crystal & symmetry & case & method & result \\
\hline
GaInS2 & No. 160 & -1% [0001] uniaxial strain & HSE06+D3(BJ) & calculated minimum direct band gap 1.903 eV; ΔE vs. the undeformed cell 0.318 meV per atom; axial stress under uniaxial loading (tensile positive) -0.457 GPa \\
Ga2SiTe & No. 122 & -1% [001] uniaxial strain & DFT-PBEsol & calculated minimum direct band gap 0.891 eV \\